Simulation summary

PBEsol ΔSCF on r2SCAN+rVV10 geometries predicts that a surface Cu atom (bonded to 9 Cu, and to C and Co of the adsorbate; 0.1 Å above the adsorbate-free surface's top heavy atom; one of 2 alike) beside intact adsorbed Co(CO)3(NO) on bare Cu(111) surface (surface coverage 1.14 nm⁻²) (remark: its lab check passed, but had no case like this) has a Cu 2p3/2 core-level binding energy relative to E_F (calibrated against one experimental peak) of 932.68 eV and a binding energy offset of the copper 2p3/2 photoemission peak from the substrate's own peak of -0.14 eV.